First-principles data

CaLa3Ag4 in P4/mmm
functional: r²SCAN
ε″ (interband, 3 eV): 6.9
ε″ (interband, 5 eV): 6.6

Sn3AlZn4Sr2 in P-4m2
functional: r²SCAN
ε″ (interband, 3 eV): 21
ε″ (interband, 5 eV): 4.9

IrFeCr2 in Immm
functional: r²SCAN
ε″ (interband, 0.5 eV): 53
ε″ (interband, 0.75 eV): 53
ε″ (interband, 1 eV): 45
ε″ (interband, 1.25 eV): 40
ε″ (interband, 1.5 eV): 40
ε″ (interband, 2 eV): 31

Bi2AuPdBa in P21/m
functional: r²SCAN+rVV10
ε″ (interband, 0.5 eV): 74
ε″ (interband, 0.75 eV): 42
ε″ (interband, 1 eV): 30
ε″ (interband, 1.25 eV): 21
ε″ (interband, 1.5 eV): 14
ε″ (interband, 2 eV): 13

BeNb2B in Amm2
functional: r²SCAN
ε″ (interband, 3 eV): 15
ε″ (interband, 5 eV): 17

Au4PtMg5 in P4/mmm
functional: r²SCAN
ε″ (interband, 0.5 eV): 60
ε″ (interband, 0.75 eV): 41
ε″ (interband, 1 eV): 31
ε″ (interband, 1.25 eV): 23
ε″ (interband, 1.5 eV): 26
ε″ (interband, 2 eV): 11

Ca2AgAtO6 in R3
functional: r²SCAN
ε″ (interband, 3 eV): 1.8
ε″ (interband, 5 eV): 1.3

Ca2HfRh5Si2 in P4/mbm
functional: r²SCAN
ε″ (interband, 0.5 eV): 57
ε″ (interband, 0.75 eV): 39
ε″ (interband, 1 eV): 22
ε″ (interband, 1.25 eV): 19
ε″ (interband, 1.5 eV): 17
ε″ (interband, 2 eV): 13

La2Sc2Sn2O in I4/mmm
functional: r²SCAN
ε″ (interband, 0.5 eV): 27
ε″ (interband, 0.75 eV): 19
ε″ (interband, 1 eV): 17
ε″ (interband, 1.25 eV): 16
ε″ (interband, 1.5 eV): 15
ε″ (interband, 2 eV): 14

CuBaP2 in Cmcm
functional: r²SCAN
ε″ (interband, 0.5 eV): 27
ε″ (interband, 0.75 eV): 22
ε″ (interband, 1 eV): 14
ε″ (interband, 1.25 eV): 7.9
ε″ (interband, 1.5 eV): 5.9
ε″ (interband, 2 eV): 6.1

MgNi3N in Pm-3m
functional: r²SCAN
ε″ (interband, 0.5 eV): 50
ε″ (interband, 0.75 eV): 18
ε″ (interband, 1 eV): 14
ε″ (interband, 1.25 eV): 11
ε″ (interband, 1.5 eV): 11
ε″ (interband, 2 eV): 11

Sn2Mg2Ba in P4/nmm
functional: r²SCAN
ε″ (interband, 0.5 eV): 13
ε″ (interband, 0.75 eV): 7.3
ε″ (interband, 1 eV): 7.2
ε″ (interband, 1.25 eV): 12
ε″ (interband, 1.5 eV): 14
ε″ (interband, 2 eV): 22